{"compound": "CHCHCC adsorbed on the Ru (10-15) facet", "method": "rev-vdW-DF2", "remark": "this method missed its lab check", "energy of formation from CH4(g) and H2(g) [eV]": 3.55}